DFT results

| compound | symmetry | case | functional | result |
|---|---|---|---|---|
| Mg2NF | I41/amd | (001) surface, ending in Mg over NF | DFT-r2SCAN | Mg surface-atom displacement along the outward normal, referenced to the slab center -0.11 angstrom |
| PuIn3 | Pm-3m, #221 | (110)-oriented surface, terminated by half a layer of PuIn, with 2 In beneath | DFT-r2SCAN | Pu surface-atom displacement along the outward normal, referenced to the slab center -0.02 angstrom; In surface-atom displacement along the outward normal, referenced to the slab center -0.02 angstrom |
| BaZnSbF | P4/nmm, #129 | (102)-oriented surface, ZnF-terminated, with Sb beneath | DFT-r2SCAN | Zn surface-atom displacement along the outward normal, referenced to the slab center -0.41 angstrom; F surface-atom displacement along the outward normal, referenced to the slab center -0.13 angstrom |
| InGa2Sb3 | Cc, #9 | (010)-oriented surface, InGaSb-terminated, with Sb beneath | r²SCAN+rVV10 | In surface-atom displacement along the outward normal, referenced to the slab center -0.50 angstrom; Ga surface-atom displacement along the outward normal, referenced to the slab center -0.55 angstrom; Sb surface-atom displacement along the outward normal, referenced to the slab center 0.25 angstrom |